Simulation summary

With optB86b-vdW, we obtain for ZnTaNi2 in P4/mmm a density of states N(E) averaged over approximately EF ± 0.2 eV of 0.592 states/eV per atom. With rVV10, we obtain for CrIrTe in #63 (pressurized to 4 GPa) a K0 of 91 GPa. Calculations on TiSe2 in P63mc (-2% biaxial strain in the (0001) plane) with HSE06+D3(BJ) yield a density of states N(E) averaged over approximately EF ± 0.2 eV of 0.183 states/eV per atom. With BEEF-vdW, we obtain for La2SbO2 in I4/mmm (on the lattice of Y2SbO2) a density of states N(E) averaged over approximately EF ± 0.2 eV of 0.169 states/eV per atom. With r²SCAN, we obtain for BaZrN2 in #166 (ε_biax = +0.8% in the (10-10) plane) (remark: doubtful: the average over energy may be far from the value at the Fermi level itself, and can even change the other way) a density of states N(E) averaged over approximately EF ± 0.2 eV of 0.076 states/eV per atom. Calculations on FeCu2Ga3 in #123 with PBEsol yield a crystal density of 8.637 g/cm3, a mean distance to the closest neighbouring atom of 2.519 Å, a lattice parameter along the a axis of 2.939 Å, a c-axis length of 8.728 Å and a mean Cu-site bond distance (CN = 8) of 2.573 Å. Calculations on Mg2GeTe4 in #121 (at the lattice parameters of Mg2SiTe4) with r²SCAN yield a K0 of 26 GPa. Calculations on LaAlHfO5 in #15 with LAK yield a photon energy at which the absorption coefficient reaches 10 μm⁻¹ of 5.423 eV, a spectral reflectance at 589 nm of 10.77 %, a real part of the complex refractive index at 589 nm of 1.977, an extinction coefficient at 589 nm of 0.000, a real part of the complex refractive index at 193 nm of 2.545 and an extinction coefficient at 193 nm of 0.655. Calculations on La2Fe2CoPtB4 in #21 with r²SCAN yield a density of states N(E) averaged over approximately EF ± 0.2 eV of 0.457 states/eV per atom. Calculations on LuAgMo2O8 in #164 (pressurized to 10 GPa) with r²SCAN+SOC yield an electron effective mass m* of 1.71 mₑ. Calculations on Ag2CaSiS4 in #31 with PET-OMAD-S (machine-learned potential) (remark: without LO-TO splitting) yield an ω_max(Γ) of 516 cm-1. Calculations on Na2MnI6 in #225 with SevenNet-l3i5 (machine-learned potential) yield a lowest q = 0 optical phonon frequency ν_opt (minus sign if imaginary) of -76.91 cm-1. Calculations on CsNaVF2Br4 in I-4m2 with MS2 yield a max. atomic spin moment ms of 0.949 μB. Calculations on ZrTaMo4 in #65 with r²SCAN yield a lattice parameter along the a axis of 4.540 Å, a unit-cell edge length b of 9.859 Å, a c-axis length of 4.537 Å, a crystal density of 10.73 g/cm3, a mean distance to the closest neighbouring atom of 2.753 Å and a shortest Ta–neighbor distance in the first coordination shell of 2.850 Å. With r²SCAN, we obtain for Os4Pd5 in #139 a K0 of 261 GPa. With RPA@r²SCAN, we obtain for HfTa3 in Fm-3m (remark: doubtful: it includes the strain energy of another functional's geometry) an E_f of 0.11 eV per atom.